HSE06 hybrid DFT predicts that the (10-10) surface of Cs2ScCoBr6 in P-3m1 (6.6 Å film) has an ionization potential of 4.05 eV.

N12-SX gives a (010) slab of HfTi₂SiO₈ in Imm2 (thickness t = 9.7 Å) an ionization potential of 7.86 eV.

MS1 predicts that the (001) surface of FrCdI3 in C2/m (12.2 Å film) has an ionization potential of 6.17 eV.

PBEsol+D3(BJ) gives a (010) slab of LiCNS in Pnma (thickness t = 3.6 Å) an ionization potential of 6.27 eV.

HISS gives a (100) slab of Na₄GaI₅ in C2/m (thickness t = 19.7 Å) an ionization potential of 5.80 eV.

r2SCAN+D3(BJ) predicts that a sheet of ErSCl in Pmmn (1 layer) has an ionization potential of 6.83 eV.

GGA-PBEsol predicts that a (112̄0) slab of cadmium metastannate (CdSnO₃) in R3c (thickness t = 11.1 Å) has an ionization potential of 6.59 eV.

HSEsol gives a (010) slab of SrVO₃ in P2₁/m (thickness t = 5.9 Å) an ionization potential of 4.65 eV.

HSE06 hybrid DFT gives a 2D slab of InAsS₃ an ionization potential of 6.23 eV.

HSE06 hybrid DFT predicts that the (010) surface of Ga4Se3Te3 in Cm (4.0 Å film) has an ionization potential of 5.96 eV.

r2SCAN meta-GGA gives the (11-20) surface of LaRuSbO6 in P312 (10.5 Å film) an ionization potential of 5.18 eV.

HISS gives a (100) slab of NaCd₂InS₄ in I4̄2m (thickness t = 15.1 Å) an ionization potential of 6.92 eV.

GGA-PBEsol predicts that a (100) slab of BeZnSn₂As₄ in I4̄ (thickness t = 11.4 Å) has an ionization potential of 4.92 eV.

r2SCAN meta-GGA gives a (100) slab of Mg₃MnO₄ in I4/mmm (thickness t = 6.4 Å) (remark: not the ground state) an ionization potential of 2.47 eV.

HISS gives a (010) slab of MgPb₂SSe₂ in Imm2 (thickness t = 5.9 Å) an ionization potential of 4.87 eV.

HISS gives a (100) slab of Al₅P₃Sb₂ in Imm2 (thickness t = 8.1 Å) an ionization potential of 6.10 eV.

r2SCAN+rVV10 gives a (100) slab of In₃PAs₂ in I4̄m2 (thickness t = 8.5 Å) an ionization potential of 5.23 eV.

HSE06 hybrid DFT predicts that a (100) slab of CsNa₂CuS₂ in I4/mmm (thickness t = 9.9 Å) has an ionization potential of 4.33 eV.

r2SCAN meta-GGA gives a (100) slab of Ca₂CdBi₂ in Cmc2₁ (thickness t = 9.5 Å) an ionization potential of 4.09 eV.

HISS gives the (110) surface of SrTiF6 in Fm-3m (9.1 Å film) an ionization potential of 10.42 eV.

r2SCAN meta-GGA predicts that a sheet of SnPS3 in R-3 (3 layers) has an ionization potential of 5.84 eV.

DFT-LDA gives a 2D slab of In₃GaTeSe₃ in Pm (layer count 1) (remark: doubtful) an ionization potential of 5.84 eV.

HISS predicts that a 2D slab of CaOCl in C2/m (layer count 1) has an ionization potential of 9.23 eV.

GGA-PBEsol gives a (010) slab of Pb₄SnSSe₄ in C2/m (thickness t = 4.3 Å) an ionization potential of 4.65 eV.